DFT results

Task: estimate the r2SCAN result for 2-manganese tetraphosphide (for T = 300 K).
Answer: lattice thermal conductivity along the a axis 62 W/m-K, lattice thermal conductivity κl in the b direction 54 W/m-K and κ_lat (c axis) 55 W/m-K

Q: What does r²SCAN+rVV10 give for monoclinic Ag2ZnSnTeS3 (Cm, No. 8) (for T = 300 K)?
A: The κL is 0.76 W/m-K, the lattice thermal conductivity κ_pure of isotopically pure material is 0.77 W/m-K, the lattice thermal conductivity including grain-boundary scattering (100 nm grains) is 0.66 W/m-K, the thermal diffusivity due to phonons is 0.48 mm²/s, the volumetric heat capacity at constant volume is 1.59 MJ/(m³ K) and the mode-heat-capacity-weighted average anharmonic linewidth as a percentage of frequency is 5.7.

Q: What does r²SCAN+rVV10 give for orthorhombic RbAgThSe3 (Cmcm, No. 63) (for T = 300 K)?
A: The lattice thermal conductivity along the a axis is 2.3 W/m-K, the lattice thermal conductivity κl in the b direction is 0.57 W/m-K and the κ_lat (c axis) is 1.8 W/m-K.

Q: What does r²SCAN+U give for rhombohedral AuCrF6 (R-3, No. 148) (for T = 300 K)?
A: The κL is 8.7 W/m-K, the lattice thermal conductivity κ_pure of isotopically pure material is 8.7 W/m-K, the lattice thermal conductivity including grain-boundary scattering (100 nm grains) is 5.6 W/m-K, the thermal diffusivity due to phonons is 3.1 mm²/s, the volumetric heat capacity at constant volume is 2.78 MJ/(m³ K) and the mode-heat-capacity-weighted average anharmonic linewidth as a percentage of frequency is 3.0.